DFT results

We ran scalar-relativistic PBE0 on an isolated pair of neutral Ar and Pt atoms (lowest electronic state found, relative to the separate atoms) (remark: not checked against measurements; lacks spin-orbit coupling, which matters here) and found that its interaction energy (1.6 Å apart) is 8.579 eV, its interaction energy (1.8 Å apart) is 2.843 eV, its interaction energy (2 Å apart) is 0.828 eV, its interaction energy (2.2 Å apart) is 0.286 eV, its interaction energy (2.4 Å apart) is 0.248 eV and its interaction energy (2.6 Å apart) is 0.143 eV.
When a two-atom system of uncharged Sr and In in free space (lowest-energy state found, with respect to the isolated atoms) is calculated with scalar-relativistic LDA (remark: not checked against measurements), the interaction energy (0.7 Å apart) is 934.1 eV, the interaction energy (0.8 Å apart) is 563.3 eV, the interaction energy (0.9 Å apart) is 345.1 eV, the interaction energy (1 Å apart) is 219.2 eV, the interaction energy (1.1 Å apart) is 144.1 eV and the interaction energy (1.2 Å apart) is 97.14 eV.
We ran scalar-relativistic r2SCAN on a two-atom system of uncharged Be and Ti in free space (lowest-energy state found, with respect to the isolated atoms) (remark: not checked against measurements) and found that its interaction energy (0.3 Å apart) is 876.6 eV, its interaction energy (0.35 Å apart) is 603.1 eV, its interaction energy (0.4 Å apart) is 430.2 eV, its interaction energy (0.45 Å apart) is 317.4 eV and its interaction energy (0.5 Å apart) is 241.0 eV.
We ran scalar-relativistic Hartree-Fock on a two-atom system of uncharged Fe and As in free space (lowest-energy state found, with respect to the isolated atoms) (remark: not checked against measurements) and found that its interaction energy (0.6 Å apart) is 759.4 eV, its interaction energy (0.7 Å apart) is 455.5 eV, its interaction energy (0.8 Å apart) is 278.9 eV, its interaction energy (0.9 Å apart) is 171.7 eV, its interaction energy (1 Å apart) is 107.7 eV and its interaction energy (1.1 Å apart) is 67.99 eV.